Computed values

A (101) film of NiCu (about 8 Å thick ({111} on the underlying cubic axes), with Ag for the outermost Cu) was studied in DFT (LDA) (remark: doubtful), where its density of states within about 0.2 eV of the Fermi level equals 1.233 states/eV per atom. Within optB86b-vdW, the (001) surface of PdSe2 (Pa-3) (9.4 Å film) is found to have a density of states within about 0.2 eV of the Fermi level of 0.421 states/eV per atom. Within DFT-r2SCAN, aluminum (001) (Fm-3m) (10.1 Å thick film) is found to have a density of states within about 0.2 eV of the Fermi level of 0.441 states/eV per atom. C2 Mo1 W1 (10-10) (P-3m1) (10.1 Å thick film) was studied in DFT-PBE, where its density of states within about 0.2 eV of the Fermi level equals 0.377 states/eV per atom. Within DFT (LDA), As1 Ga1 In1 Sb1 (P3m1) is found to have a density of states within about 0.2 eV of the Fermi level of 0.113 states/eV per atom. Within DFT (LDA), a sheet of NbSe2 (P63/mmc) (1 layer) is found to have a density of states within about 0.2 eV of the Fermi level of 0.697 states/eV per atom. Nb1 Si4 W1 (100) (C2/m) (8.0 Å thick film) was studied in DFT-PBE, where its density of states within about 0.2 eV of the Fermi level equals 0.584 states/eV per atom. Al4 Sr1 (100) (I4/mmm) (11.0 Å thick film) was studied in DFT-r2SCAN, where its density of states within about 0.2 eV of the Fermi level equals 0.334 states/eV per atom. Cu6 Ni1 (100) (C2/m) (8.4 Å thick film) was studied in DFT-PBE (remark: doubtful: the k-mesh, or the interpolation on it, may be too coarse), where its density of states within about 0.2 eV of the Fermi level equals 0.450 states/eV per atom. Mo1 Si4 W1 (001) (I41/amd) (15.6 Å thick film) was studied in DFT-PBEsol, where its density of states within about 0.2 eV of the Fermi level equals 0.316 states/eV per atom. The (100) surface of CrB-type ScSi (Cmcm) (7.9 Å film) was studied in DFT-PBEsol, where its density of states within about 0.2 eV of the Fermi level equals 0.956 states/eV per atom. C1 Nb1 Ta1 (P3m1) was studied in rev-vdW-DF2, where its density of states within about 0.2 eV of the Fermi level equals 0.285 states/eV per atom. gallium-I was studied in DFT-PBE, where its density of states within about 0.2 eV of the Fermi level equals 0.217 states/eV per atom and its mean Fermi velocity equals 7.881 10⁵ m/s. Within DFT-r2SCAN, Al5 As6 Ga1 (100) (C2/m) (13.4 Å thick film) (remark: doubtful) is found to have a density of states within about 0.2 eV of the Fermi level of 0.217 states/eV per atom. scandium monogermanide (110) (Cmcm) (11.1 Å thick film) was studied in PW91, where its density of states within about 0.2 eV of the Fermi level equals 0.566 states/eV per atom. Within PBE+D3(BJ), an ultrathin sheet of Br1 C1 Y1 (C2/m) (2 layers thick) is found to have a density of states within about 0.2 eV of the Fermi level of 0.270 states/eV per atom.